DFT results

DFT (PBE) predicts that a SnSiGe₂(100) slab [No. 12] (6.8 Å film with H-terminated surfaces) has an ionization potential of 4.42 eV.